Computed values

compound	space group	case	method	result
gallium monotelluride	R-3m	-0.75% uniaxial strain along [11-20]	r²SCAN+D3(BJ)	lowest zone-center optical phonon frequency (negative if imaginary) 48.56 cm^-1
Ta2ZrWC3	R3m	on the lattice of Ta2NbWC3	HISS+SOC	computed bandgap 0.00 eV